First-principles data

We ran DD-PBE0 on HSE06 geometries on magnesium-site gold (AuMg) in rock-salt MgO (charge +2, spin 1/2, about D4h symmetry, nucleus: Au with 6 O at 2.02 to 2.21 Å, part of the defect and with the most spin) (remark: transition-metal guests' couplings missed their lab check; the orbital term is left out, and may be large) and found that its isotropic ¹⁹⁷Au hyperfine coupling a is -85.1 MHz and its axial ¹⁹⁷Au hyperfine coupling b (A∥ = a + 2b) is 17.5 MHz.

We ran PBEsol on HSE06 geometries on aluminum-site gold (AuAl) in wurtzite AlN (charge +1, spin 3/2, about C3v symmetry, nucleus: Au with 4 N at 2.11 to 2.12 Å, part of the defect and with the most spin) (remark: transition-metal guests' couplings missed their lab check; the orbital term is left out, and may be large) and found that its isotropic ¹⁹⁷Au hyperfine coupling a is -63.1 MHz and its axial ¹⁹⁷Au hyperfine coupling b (A∥ = a + 2b) is -0.37 MHz.